HSE06 predicts that N₃V₄(100) (I4/mmm) (10.1-Å-thick slab) has a theoretical band gap of 0.00 eV.
optB86b-vdW predicts that Cr₂PtW (Ama2) has a theoretical band gap of 0.00 eV.